Computed values

Sc3InTi2Zn2N2 (Fmmm) / DFT-LDA (remark: doubtful: it includes the strain energy of another functional's geometry) / excess enthalpy over a mechanical mixture of P4/mmm Sc2TiZnN and P4/mmm In2TiZnN: -15.08 meV per atom
ordered Sc0.5In1.5TiZnN (No. 69) / PET-OMat-S (machine-learned potential) (remark: doubtful: the cell and its end members may not have kept one structure) / excess enthalpy over a mechanical mixture of P4/mmm Sc2TiZnN and P4/mmm In2TiZnN: -9.804 meV per atom